Crystal, Symmetry, Theory, E_f [eV atom⁻¹]
cubic V6PdPt, Pm-3, r2SCAN meta-GGA, -0.32